Computed values

## w-AlN:In with In at 8.33% of cation sites, (0001) film at -2% biaxial strain, one quasi-random Al44In4N48 cell
r2SCAN+rVV10 results
effective coordination number (ECN) of Al: 4.0
mean bond distance of Al to its bonded neighbours: 1.876 Å
effective coordination number (ECN) of In: 4.0
mean bond distance of In to its bonded neighbours: 2.086 Å
effective coordination number (ECN) of N: 3.9
mean bond distance of N to its bonded neighbours: 1.884 Å